DFT results

The (11-20) surface plane of InAlCO [P3m1] (8.5 Å film) was studied in PBE+D3(BJ), where its work function Φ equals 4.32 eV.
A film with its surfaces parallel to the (110) planes of GaP (gallium phosphide) (about 12 Å thick, with N for the outermost P) was studied in DFT (PBEsol), where its work function Φ equals 4.93 eV.